GaNSr [P4/nmm], (110)-oriented surface
functional: the study of adsorption in HSE06 (starting from r2SCAN's structures)
ΔE_H* (HSE06): -1.03 eV

Pd5Sn2 [Ibam], (110)-oriented surface
functional: the study of adsorption in HSE06 (starting from r2SCAN's structures)
ΔE_H* (HSE06): -0.56 eV
adsorption energy E_ads of CO calculated with the HSE06 hybrid functional: -1.271 eV
difference in adsorption energy (H minus CO) at the HSE06 level: 0.71 eV

As3Rh4Si [Pm], (001)-oriented surface
functional: the study of adsorption in HSE06 (starting from r2SCAN's structures)
remark: on one of two sides that nearly tie
ΔE_H* (HSE06): -0.286 eV
difference in adsorption energy (H minus CO) at the HSE06 level: 0.68 eV

As2PtSr2 [Cmc21], (130)-oriented surface
functional: the study of adsorption in HSE06 (starting from r2SCAN's structures)
remark: at this coverage
ΔE_H* (HSE06): -0.21 eV
HSE06 adsorption energy difference ΔE_H* − ΔE_S*: 0.97 eV

chalcopyrite BeP2Sn, (110)-oriented surface
functional: the study of adsorption in HSE06 (starting from r2SCAN's structures)
ΔE_H* (HSE06): -0.71 eV

Cu2Ga3Y [C2/m], (11-3)-oriented surface
functional: the study of adsorption in HSE06 (starting from r2SCAN+rVV10's structures)
ΔE_H* (HSE06): -0.423 eV

CoNi7Si8 [P-1], (-111)-oriented surface
functional: the study of adsorption in HSE06 (starting from r2SCAN's structures)
ΔE_H* (HSE06): -0.52 eV
adsorption energy E_ads of CO calculated with the HSE06 hybrid functional: -1.435 eV
difference in adsorption energy (H minus CO) at the HSE06 level: 0.91 eV

InS3Sc [Cmc21], (010)-oriented surface
functional: the study of adsorption in HSE06 (starting from r2SCAN's structures)
remark: at this coverage
ΔE_H* (HSE06): 1.52 eV

Cu2La [P6/mmm], (10-11)-oriented surface
functional: the study of adsorption in HSE06 (starting from r2SCAN's structures)
ΔE_H* (HSE06): -0.72 eV

CaGe4Ni6 [P-6m2], (20-21)-oriented surface
functional: the study of adsorption in HSE06 (starting from r2SCAN's structures)
ΔE_H* (HSE06): -0.85 eV
adsorption energy E_ads of CO calculated with the HSE06 hybrid functional: -2.069 eV
difference in adsorption energy (H minus CO) at the HSE06 level: 1.22 eV

rock-salt zirconium nitride [Fm-3m], (100)-oriented surface
functional: the study of adsorption in HSE06 (starting from r2SCAN's structures)
ΔE_H* (HSE06): -0.27 eV

GaNb3Si [Cmmm], (001)-oriented surface
functional: the study of adsorption in HSE06 (starting from r2SCAN's structures)
ΔE_H* (HSE06): -1.049 eV